DFT results

Task: estimate the PET-OMat-S (machine-learned potential) result for Ti2TaRh (P4/mmm, #123).
Answer: wavenumber of the lowest-lying optical phonon at the Brillouin zone centre (negative if imaginary) 119.4 cm^-1

Task: estimate the GGA-PBEsol result for MgHgSn2P4 (I-4, #82) (+0.8% uniaxial strain along [001]).
Answer: wavenumber of the lowest-lying optical phonon at the Brillouin zone centre (negative if imaginary) 50.37 cm^-1

Q: What does vdW-DF-cx give for AlZr2Au3 (P4/mmm, #123)?
A: The wavenumber of the lowest-lying optical phonon at the Brillouin zone centre (negative if imaginary) is 54.88 cm^-1.

Q: What does DFT-LDA give for Al4Sb3As (R-3m, #166) (at 6 GPa)?
A: The wavenumber of the lowest-lying optical phonon at the Brillouin zone centre (negative if imaginary) is 69.99 cm^-1.